Computed values

r²SCAN+rVV10 predicts that monoclinic ZrO2, space group P21/c, doped with strontium (6.25% of cation sites) and containing 3.12% compensating oxygen vacancies (coherent with the (001) plane of the polar phase at +2% biaxial strain, in its own most stable orientation, one SQS supercell (Zr30Sr2O62)) (remark: the monoclinic phase is strongly distorted) has a V per cation of 35.69 Å^3 and a mean of the two in-plane normal stresses (positive in tension) of 0.2 GPa.

r²SCAN + one-dimensional multiphonon theory with HSE06 coupling gives the Rh_Si defect in diamond cubic silicon in Fd-3m (spin state with total moment 1 μB for defect charge 0 and 0 μB for defect charge -1) (remark: from an extrapolated curve; other routes probably dominate; such values missed their lab check badly, and real capture can be far faster) a σ_p (direct multiphonon, 300 K, q = -1) of 1.3e-20 cm².